DFT results

| formula | space group | system | functional | result |
|---|---|---|---|---|
| tristrontium silicate (Sr3SiO5) | P4/ncc | Rb_{Sr} (6-fold site), site fraction 1/12 | DD-RSH-CAM | computed largest energy gap near the Fermi level 4.177 eV; computed electronic gap between occupied and empty levels 1.299 eV; highest spin magnetic moment among all atomic sites 0.463 μ_B |
| Pd5CdP | P4/mmm | Se substituting for P, 1 in 4 | TM | density of states within about 0.4 eV of the Fermi energy 0.381 states/eV per atom |